HSE12s predicts that V6N in P-31m has a calculated band gap of 0.0 eV.
r2SCAN gives HfCuLiBr6 in R3 (remark: doubtful: the cell and its end members may not have kept one structure) a ΔE_mix vs. R-3 Cu2HfBr6 and R-3 Li2HfBr6 of 3.511 meV atom⁻¹.
LDA predicts that CuTiB in Cmcm has an E_form of -0.6 eV per atom.
ωB97X predicts that AuGa5Te8 in P-42m has a calculated direct band gap of 5.034 eV.
HSE06+D3(BJ) predicts that SnVS2Se2 in P-3m1 has a net spin moment of 0.2 μ_B/atom.
PBEsol+SOC gives BaCe2Se3 in P-3m1 a net spin moment of 0.3 μ_B/atom.
LDA (VWN) gives Sb2S2Se in R-3m an average electron effective mass of 0.18 m_e.
MACE-MPA-0 (machine-learned potential) gives Ca2PtGaO6 in R-3 (at 4 GPa) (remark: without LO-TO splitting) an ω_max(Γ) of 675 cm^-1.
HSE06 predicts that rutile SnO2 in P42/mnm (-0.8% uniaxial strain along [110]) has an average transverse strain of 0.111 %.
PBEsol gives NiSc2SiO6 in R-3 (remark: doubtful) an average electron effective mass of 4.10 m_e.
GW (G₀W₀@r2SCAN) predicts that Ag2TaPO6 in P-1 has a calculated band gap of 4.1 eV.
r2SCAN gives AlCu2LaMg in I-4m2 a volume of 20 Å³ per atom.